PBE run on (010) Sc2AlN3 surface (#71), 4.5 Å film finished: electron affinity = 2.58 eV
r2SCAN+rVV10 run on NbMoS4 (Cm), sheet, 2 layers finished: work function = 6.24 eV
r²SCAN run on eta-TiNi3 (P63/mmc), (0001) surface, 18.5 Å film finished: work function = 5.10 eV
PBE+D4 run on Na2Sr6BiSbO12 (R-3) finished: electron band mass = 0.60 m₀
MEAM (force field) run on MnFe5 (P-3m1) finished: elastic constant C44 = 73.08 GPa, Poisson's ratio (Hill) = 0.279
PBEsol run on Ag (Fm-3m), (001) surface, 12.2 Å film finished: DOS within ~0.2 eV of EF = 0.278 states/eV per atom
PET-OMat-S+D3(BJ) (machine-learned potential) run on BiSbSe2I2 (P21/m) finished: V/N = 31.4 Å^3/atom
PET-OMat-S (machine-learned potential) run on SnSi4C (P3m1), neutral Sn-on-Si antisite (next to 1 Si and 3 Sn), under -1.6% of biaxial strain in the (0001) plane (on the ordered crystal's own axes), 24-atom cell, from the pure elements finished: formation energy E_f = 0.70 eV
PBE run on RuCoNi2Si8 (P2/m), Al substituting for Ni (site 2 of 2), 1 in 4 finished: energy of substitution = 2.45 eV
PBE run on NaLiCoAlO4 (#8) finished: ΔHf = -1.99 eV per atom
r²SCAN run on ScTaN2 (P63/mmc), P substituting for N, 1 in 16 finished: lattice parameter a = 3.099 Å, cell length c = 10.74 Å, average distance from the dopant site to its 6 nearest neighbors = 2.359 Å, relative change in volume per atom = 3.490 %
PBEsol run on (110) TiMnGa2 surface (#47), 8.8 Å film finished: work function = 4.46 eV
PBE run on LaLuSc2Al4O12 (C2/m) finished: V/N = 11.6 Å^3/atom
vdW-DF-cx run on Hf2Zr3S10 (#12), 2D form, 2 layers (remark: doubtful: differences from other cells or methods may come from unequal k-meshes, smearings or other settings) finished: orientationally averaged effective hole mass (harmonic average) = 0.254 m₀
r²SCAN run on KHg2, (110)-oriented film, about 9 Å thick, with Au for the outermost Hg finished: DOS within ~0.2 eV of EF = 0.331 states/eV per atom
SevenNet-0 (machine-learned potential) run on ZnCdCu2F8 (#97) finished: ΔHf = -1.82 eV per atom